Computed values

tetragonal ScHfWO6 (P42nm) | r²SCAN+U | energy above hull (E_hull): 33 meV/atom | calculated density: 7.75 g/cm^3